First-principles data

| compound | symmetry | system | theory | remark | result |
|---|---|---|---|---|---|
| interstitial F at the (011) twin boundary in C54 TiSi2 | - | one solute atom per 1.13 nm², with a the shortest axis and c the longest | DFT (PBEsol) | not checked against measurements | segregation energy from an interstitial site in bulk TiSi2 (negative if bound) (most stable site) -1.21 eV |
| AlPtHf | P-62m | r2SCAN-optimized geometry | PBEsol + Boltzmann transport with a constant mean free path | the same calculation in r2SCAN missed its lab check; so anisotropic that a polycrystal's value can lie far from the mean | apparent carrier density from the size of the mean Hall coefficient at 295 K 1.28 ×10²² cm⁻³; Hall mobility at 295 K per nm of mean free path 3.14 cm²/(V s) |
| α-Al2O3 | R-3c | Li on Al's site, charge -2, atom: Al with 6 O at 1.88 to 1.94 Å, 2.7 Å from the defect | HSE06 ΔSCF on r²SCAN geometries | such values missed their lab check, which had only other elements | core-level Al 2p binding-energy shift (relative to the perfect crystal) -1.22 eV |
| a-HfO2 with a surface OH coverage of 6.7 per nm² | - | reaction [C2F3O2]* + HfCl4 → Cl* + [C2F3O2]HfCl3* at a full inhibitor layer of CF3COOH (bound by CF3COOH + OH* → C2O2F3* + H2O; 4.2 per nm²), less one molecule per cell,, cell footprint 1.19 nm², gas pressure set to 10 Pa | transition-state theory on optB88-vdW//r²SCAN+rVV10 | not checked against measurements; an unconfirmed saddle; one patch of a glass that a learned potential made; the product can fall back, so it assumes a further step that takes 1 s; with estimated vibrations | log10 of the net rate per site in s⁻¹, ignoring competing reactions (150 °C) -7.8; log10 of the net rate per site in s⁻¹, ignoring competing reactions (250 °C) -9.1; log10 of the net rate per site in s⁻¹, ignoring competing reactions (350 °C) -9.9 |